Simulation summary

Formula & Space group & Functional & Remark & Energy of mixing from MgScPt and LiScPt in the Cmcm structure [meV/atom] \\
\hline
triclinic LiMg3Sc4Pt4 & P-1 & LDA & doubtful: it includes the strain energy of another functional's geometry & 2.462 \\